First-principles data

V_In near the Al2O3/In-terminated InP(001) interface, site 0.2 Å inside InP from interface 1, where the upper (001) face of InP, terminated by cations, meets Al2O3, with 3 O and 2 P nearest neighbours
functional: DFT-HSE06
remark: one site in one model; a metastable level; not converged with the cell's size; a charge may be bound only by the small cell; this method missed its lab check
transition level above valence band of InP (-2/-3): 1.08 eV
transition level below conduction band of InP (-2/-3): 0.24 eV
transition level above valence band of amorphous Al2O3 (-2/-3): 2.79 eV
transition level below conduction band of amorphous Al2O3 (-2/-3): 2.64 eV

P-site vacancy close to the HfO2/InP(001) interface (In-terminated substrate), 2.0 Å into the InP from interface 2, the lower cation-terminated (001) face of InP against HfO2, at a site bonded to 4 In
functional: DFT-HSE06
remark: one site in one model; one charge is only metastable; the defect moves or rebonds away from this site; includes a wider rearrangement of the stack; not converged with the cell's size; this method missed its lab check
transition level above valence band of InP (-1/-3): 1.70 eV
transition level below conduction band of InP (-1/-3): -0.37 eV
transition level above valence band of amorphous HfO2 (-1/-3): 3.23 eV
transition level below conduction band of amorphous HfO2 (-1/-3): 2.33 eV
transition level above valence band of InP (-3/-4): 2.24 eV
transition level below conduction band of InP (-3/-4): -0.91 eV